Simulation summary

LAK on r2SCAN geometries predicts that a Zn atom (bonded to 4 O; 3.93 Å from the defect) at an O vacancy (charge 0; the missing O was bonded to 4 Zn; nearest metals Zn at 1.6 Å, Zn at 1.8 Å, Zn at 1.9 Å, Zn at 2.6 Å and Ga at 3.5 Å) in In-Ga-Zn oxide (amorphous, 1:3:6 metal atomic ratio) (remark: such values missed their lab check; a learned potential made the glass) has a ⁶⁷Zn NMR quadrupolar coupling parameter C_Q of 29.3 MHz.
DD-PBE0 on HSE06 geometries gives a defect pair of Ga replacing Hf and W replacing Hf in HfZrO4 (hafnium zirconate) (space group Pc) (polar orthorhombic phase, Hf and Zr on alternating (001) planes, -1 charge state, spin S = 1, ≈C1 symmetry) a total net spin on gallium atoms of 0.01 electrons, a total net spin on hafnium atoms of 0.03 electrons, a total net spin on oxygen atoms of 0.41 electrons, a total net spin on tungsten atoms of 1.49 electrons and a total net spin on zirconium atoms of 0.06 electrons.
r2SCAN+rVV10 predicts that a free-standing wurtzite (P6_3mc) GaN(10-10) slab with 6 cation layers (bare 2×1 supercell of 33 Å² with 1 In substituting for Ga, dopants at mid-film) (remark: not checked against measurements) has a mean effective coordination number (ECoN) of In of 4.0, an average In bond length of 2.113 Å, an average atoms-in-molecules (AIM) charge on indium of 1.57 e and an avg. bond-vector change (far from dopants) of 0.01 Å.
r2SCAN+rVV10 gives a 2-atom Re cluster on bare Ge(100), with buckled dimers (p(2×2)) (lowest form found, including any reaction with the surface) (remark: this method missed its lab check; an atom lies within the surface; the lowest form lies wholly beneath the top layer; it reacts with the surface, and a lower structure may well be missing) a binding energy per atom relative to isolated adatoms (positive = bound) of -0.05 eV, an energy per atom above the bulk-metal reference of 1.70 eV and an average energy per atom needed to remove all atoms of the cluster from the surface to vacuum as free atoms of 6.26 eV.